Computed values

Formula	Case	Theory	Remark	Fermi level above the 4H-SiC VBM at which charge states +2 and +1 have equal formation energy [eV]	Fermi level above the 4H-SiC VBM at which charge states -1 and -2 have equal formation energy [eV]
interstitial C near SiO2 on the (0001) and (000-1) faces of 4H-SiC	3.3 Å into the amorphous SiO2 from interface 1, the Si face, (0001), of 4H-SiC against SiO2, bonded to 1 O + 1 Si at charge +2, bonded to 1 O + 2 Si at charge -2	TASK	one site in one model; one charge is only metastable; includes a wider rearrangement of the stack; the same calculation in HSE06 missed its lab check	-0.31	3.82